Calculated properties

compound  system  method  remark  bond length d(C-H) [Å]  d_C-C [Å]  height relative to the topmost heavy atom of the surface before adsorption [Å]
amorphous SiO2 with 4.1 Si-CH3 per nm²  C atom (in a molecule with no bond to the surface; bonded to 3 H and C) of intact adsorbed BuPO3H2, coverage 0.69 per nm²  r2SCAN+rVV10  one small patch, and a learned potential made the glass  1.09  1.52  1.5